Calculated properties

According to r2SCAN on HSE06 geometries, a titanium–carbon defect pair (Ti_Si–C_i) in 4H-SiC (4H host, nearly Cs-symmetric S = 1/2 center at the silicon k site, net charge -1) has a total carbon spin population of 0.68 electrons, a total silicon spin population of 0.19 electrons and a total titanium spin population of 0.13 electrons. According to DD-PBE0 on HSE06 geometries, selenium on a lattice site (SeC) in diamond (C) (q = -1, S = 1/2, approximate Cs symmetry) (remark: this charge is never the stable one; probably depends on the cell's size) has a total carbon spin population of 0.80 electrons and a total selenium spin population of 0.20 electrons.